At the rev-vdW-DF2//r2SCAN+rVV10 level, a full inhibitor layer of HCOOH (bound by HCOOH → CHO2* + ½ H2) on Ru(0001) (clean surface) (1.57 nm² surface unit cell, packing density 7.6 molecules/nm²) (remark: r2SCAN+rVV10 missed its lab check on layers' densities and losses) shows a mean reaction energy per molecule of -1.37 eV and a reaction energy for reinstating the most weakly bound molecule in the layer of -1.06 eV.
At the HSE06-D3(BJ)//r2SCAN+rVV10 level, a full inhibitor layer of ethanethiol (bound by EtSH + NH2* → C2H5S* + NH3) on amorphous Si3N4 with 4.3×10¹⁴ cm⁻² NH2 and 4.3×10¹⁴ cm⁻² NH (1.16 nm² surface unit cell, packing density 3.4 molecules/nm²) (remark: r2SCAN+rVV10 missed its lab check on layers' densities and losses; one patch of a glass that a learned potential made; the slab has a lower form; this layer may not form) shows a mean reaction energy per molecule of -0.34 eV and a reaction energy for reinstating the most weakly bound molecule in the layer of -0.27 eV.
At the r2SCAN+rVV10 level, a full inhibitor layer of butanethiol (bound by BuSH → C4H9* + S* + ½ H2) on W(110) (clean surface) (1.48 nm² surface unit cell, packing density 2.7 molecules/nm²) (remark: this method missed its lab check on layers' densities and losses; the first product reacted further; this form may be reached only by further steps) shows a mean reaction energy per molecule of -4.42 eV and a reaction energy for reinstating the most weakly bound molecule in the layer of -4.05 eV.
According to r2SCAN+rVV10, a full inhibitor layer of aniline (bound by aniline + NH2* → C6H6N* + NH3) on aminated monoclinic HfO2(001), with 3.8 bridging NH2 and 3.8 bridging OH per nm² (1.06 nm² cell, 3.8 molecules per nm²) (remark: this method missed its lab check on layers' densities and losses; the slab has a lower form) has a mean reaction energy per molecule of -0.12 eV and a reaction energy for reinstating the most weakly bound molecule in the layer of -0.22 eV.
According to ωB97M-V//r2SCAN+rVV10, a full inhibitor layer of dichlorodimethylsilane (bound by SiMe2Cl2 + H* → SiC2H6Cl* + HCl) on amorphous SiO2 with 4.1×10¹⁴ OH/cm² (1.45 nm² surface unit cell, packing density 2.8 molecules/nm²) (remark: r2SCAN+rVV10 missed its lab check on layers' densities and losses; one patch of a glass that a learned potential made; the slab has a lower form; this layer may not form) has a mean reaction energy per molecule of -0.45 eV and a reaction energy for reinstating the most weakly bound molecule in the layer of -0.40 eV.
According to r2SCAN+rVV10, a full inhibitor layer of acetic acid (bound by AcOH → C2H3O2* + ½ H2) on Cu(111) (clean surface) (1.48 nm² surface unit cell, packing density 6.7 molecules/nm²) (remark: this method missed its lab check on layers' densities and losses) has a mean reaction energy per molecule of -0.89 eV and a reaction energy for reinstating the most weakly bound molecule in the layer of -0.86 eV.
At the rev-vdW-DF2//r2SCAN+rVV10 level, a full inhibitor layer of (dimethylamino)trimethylsilane (bound by SiMe3(NMe2) → SiC3H9* + C2H6N*) on Mo(110)-(2×1)-O (0.5 ML, threefold hollow sites) (1.82 nm² surface unit cell, packing density 1.1 molecules/nm²) (remark: r2SCAN+rVV10 missed its lab check on layers' densities and losses; sensitive to the site) shows a mean reaction energy per molecule of -1.93 eV and a reaction energy for reinstating the most weakly bound molecule in the layer of -1.90 eV.
At the r2SCAN+rVV10 level, a full inhibitor layer of aniline (bound by aniline → C6H6N* + ½ H2) on clean TiN (100) facet (1.78 nm² surface unit cell, packing density 4.5 molecules/nm²) (remark: this method missed its lab check on layers' densities and losses; its electronic state is in doubt) shows a mean reaction energy per molecule of -1.20 eV and a reaction energy for reinstating the most weakly bound molecule in the layer of -1.11 eV.
At the ωB97M-V//r2SCAN+rVV10 level, a full inhibitor layer of FC6H4NH2 (bound by FC6H4NH2 + OH* → C6H5NF* + H2O) on amorphous Al2O3 with 7.2×10¹⁴ OH/cm² (1.11 nm² surface unit cell, packing density 3.6 molecules/nm²) (remark: r2SCAN+rVV10 missed its lab check on layers' densities and losses; one patch of a glass that a learned potential made; the full layer is unfavourable at 200 °C and 100 Pa; the slab has a lower form) shows a mean reaction energy per molecule of 0.03 eV and a reaction energy for reinstating the most weakly bound molecule in the layer of 0.15 eV.
According to rev-vdW-DF2//r2SCAN+rVV10, a full inhibitor layer of aniline (bound by aniline → C6H6N* + H*, opening a bond of the surface) on silicon (100) surface, 2×1 dimer reconstruction, with one hydrogen atom on each dimer atom (1.18 nm² surface unit cell, packing density 3.4 molecules/nm²) (remark: r2SCAN+rVV10 missed its lab check on layers' densities and losses; this layer may not form) has a mean reaction energy per molecule of -0.55 eV and a reaction energy for reinstating the most weakly bound molecule in the layer of -0.43 eV.